transition-state theory on optB88-vdW//r2SCAN+rVV10 (no better than guessing on published processes) predicts that the initial uptake of MoO2Cl2 with no inhibitor on Mo(110) (clean) vs. a-InGaZnO4 (6.9 OH nm⁻²) (precursor at 10 Pa) (remark: r2SCAN+rVV10 missed its lab check on sticking probabilities; first steps on ideal surfaces, not a film's selectivity; one patch of a glass that a learned potential made; the limits are for a further step that takes 1 s or no time; the slab has a lower form; this approach missed its lab check on selectivity; uptake on InGaZnO4 may be too high; uptake on Mo(110) may be too high) has a lower limit of log10 of the uptake rate on Mo(110) over that on InGaZnO4 (400 °C) of 0.0, a lower limit of log10 of the uptake rate on Mo(110) over that on InGaZnO4 (550 °C) of 0.0, a upper limit of log10 of the uptake rate on Mo(110) over that on InGaZnO4 (400 °C) of 1.5 and a upper limit of log10 of the uptake rate on Mo(110) over that on InGaZnO4 (550 °C) of 4.3.